DFT results

According to HSE06, plutonium rhodium silicide (PuRh2Si2) (space group I4/mmm, no. 139) (biaxially strained by +3% in the (100) plane, cell otherwise fixed) (remark: not the ground state) has a near-Fermi-level density of states (DOS, window half-width ≈ 0.2 eV) of 0.306 states/eV per atom, a spin polarisation near the Fermi level of -1.63 % and a largest atomic spin magnetic moment of 4.923 Bohr magnetons.
At the TM level, YNiLi intermetallic (space group Pmma, no. 51) shows a near-Fermi-level density of states (DOS, window half-width ≈ 0.2 eV) of 0.757 states/eV per atom.
At the LDA level, Pt8Sn (space group I4/mmm) (+1.6% biaxial strain in the (110) plane) shows a near-Fermi-level density of states (DOS, window half-width ≈ 0.2 eV) of 1.047 states/eV per atom.
At the PBEsol level, CoPt7 intermetallic (space group Fm-3m, no. 225) ((001) biaxial strain, ε = -2%) shows a near-Fermi-level density of states (DOS, window half-width ≈ 0.2 eV) of 1.430 states/eV per atom, a spin polarisation near the Fermi level of -32.55 %, a largest atomic spin magnetic moment of 2.052 Bohr magnetons, an orbital moment m_orb of the most strongly magnetic element of 0.021 Bohr magnetons, an E_strained − E_unstrained of 13.60 meV/atom and a half-trace of the in-plane stress tensor (compression negative) of -7.734 GPa.
At the PBEsol+SOC level, CrNi2AuN (space group P4/mmm) (remark: not the ground state) shows a near-Fermi-level density of states (DOS, window half-width ≈ 0.2 eV) of 0.681 states/eV per atom, a largest atomic spin magnetic moment of 2.154 Bohr magnetons and a maximum absolute local orbital moment of 0.024 Bohr magnetons.
At the LDA level, niobium vanadium ruthenium silicide (NbVRu3Si2) (space group R3m, no. 160) shows a near-Fermi-level density of states (DOS, window half-width ≈ 0.2 eV) of 0.146 states/eV per atom.
According to r²SCAN+rVV10, W2Ru3Ni intermetallic (space group Cm, no. 8) has a near-Fermi-level density of states (DOS, window half-width ≈ 0.2 eV) of 0.996 states/eV per atom.
According to PBEsol+SOC, MoRuCoAl intermetallic (space group Pmmm, no. 47) (cell parameters taken from TaRuCoAl) has a near-Fermi-level density of states (DOS, window half-width ≈ 0.2 eV) of 0.607 states/eV per atom, a largest atomic spin magnetic moment of 1.234 Bohr magnetons and a maximum absolute local orbital moment of 0.044 Bohr magnetons.
At the PBEsol level, MoIr3 intermetallic (space group I4/mmm, no. 139) shows a near-Fermi-level density of states (DOS, window half-width ≈ 0.2 eV) of 0.851 states/eV per atom and a Fermi-surface average of vF of 4.706 10⁵ m/s.
At the PBEsol+SOC level, CsCl-type PuSe shows a near-Fermi-level density of states (DOS, window half-width ≈ 0.2 eV) of 1.906 states/eV per atom, a largest atomic spin magnetic moment of 5.237 Bohr magnetons and a maximum absolute local orbital moment of 2.208 Bohr magnetons.
According to TPSS, 2H-NbSe2 (under uniaxial strain of +2% in the [11-20] direction) has a near-Fermi-level density of states (DOS, window half-width ≈ 0.2 eV) of 0.956 states/eV per atom.
According to PBEsol, titanium platinum silicide (Ti3PtSi4) (space group Pm, no. 6) has a near-Fermi-level density of states (DOS, window half-width ≈ 0.2 eV) of 0.640 states/eV per atom.
According to r²SCAN+SOC, FeAlGe (space group P42/mmc) has a near-Fermi-level density of states (DOS, window half-width ≈ 0.2 eV) of 0.547 states/eV per atom and a ΔE relative to P4/nmm of 91.46 meV/atom.
At the revTPSS level, yttrium bismuth nitride (Y2BiN2) (space group I4/mmm, no. 139) shows a near-Fermi-level density of states (DOS, window half-width ≈ 0.2 eV) of 0.903 states/eV per atom.
At the r²SCAN level, niobium ruthenium germanide (NbRu4Ge3) (space group Pmmm, no. 47) shows a near-Fermi-level density of states (DOS, window half-width ≈ 0.2 eV) of 0.366 states/eV per atom.
According to PBEsol, Au3Pd7 intermetallic (space group C2/m, no. 12) has a near-Fermi-level density of states (DOS, window half-width ≈ 0.2 eV) of 1.286 states/eV per atom, a VRH shear modulus G of 50.02 GPa, a VRH Young's modulus of 138.3 GPa, a Voigt-Reuss-Hill Poisson ratio ν_VRH of 0.382, a longitudinal sound speed in the polycrystalline material of 4.244 km s⁻¹ and an aggregate shear-wave velocity VS of 1.855 km s⁻¹.
According to r²SCAN, CaCrRh2 intermetallic (space group P4/mmm, no. 123) has a near-Fermi-level density of states (DOS, window half-width ≈ 0.2 eV) of 0.687 states/eV per atom, a Fermi-surface average of vF of 3.978 10⁵ m/s, a spin polarisation near the Fermi level of 35.14 %, a VRH shear modulus G of 46.57 GPa, a VRH Young's modulus of 123.1 GPa and an elastic modulus C11 of 175.5 GPa.
According to r²SCAN, Ba2NbMoO6 (space group Fm-3m) (at 10 GPa) (remark: not the ground state) has a near-Fermi-level density of states (DOS, window half-width ≈ 0.2 eV) of 0.306 states/eV per atom and a spin polarisation near the Fermi level of 41.39 %.
At the SG4 level, LaAg2Pb2 (space group I4/mmm) shows a near-Fermi-level density of states (DOS, window half-width ≈ 0.2 eV) of 0.278 states/eV per atom.
According to PBEsol, palladium germanide (Pd2Ge) (space group P4/nmm, no. 129) ((001) biaxial strain, ε = +2.4%) has a near-Fermi-level density of states (DOS, window half-width ≈ 0.2 eV) of 0.211 states/eV per atom, an E_strained − E_unstrained of 12.40 meV/atom and a half-trace of the in-plane stress tensor (compression negative) of 5.278 GPa.
At the BEEF-vdW level, MnPt4Cd3 intermetallic (space group Pmmm, no. 47) shows a near-Fermi-level density of states (DOS, window half-width ≈ 0.2 eV) of 0.270 states/eV per atom, a spin polarisation near the Fermi level of -13.13 % and a largest atomic spin magnetic moment of 4.006 Bohr magnetons.
At the LDA (VWN) level, Co2Pt4AuPd (space group P4mm) shows a near-Fermi-level density of states (DOS, window half-width ≈ 0.2 eV) of 1.152 states/eV per atom, a spin polarisation near the Fermi level of -30.57 % and a largest atomic spin magnetic moment of 1.897 Bohr magnetons.
At the r²SCAN+SOC level, Hf6C (space group P-31m) shows a near-Fermi-level density of states (DOS, window half-width ≈ 0.2 eV) of 0.578 states/eV per atom.
At the BEEF-vdW level, Co5NiGe4 (space group Pm) shows a near-Fermi-level density of states (DOS, window half-width ≈ 0.2 eV) of 0.858 states/eV per atom, a spin polarisation near the Fermi level of -18.27 % and a largest atomic spin magnetic moment of 0.965 Bohr magnetons.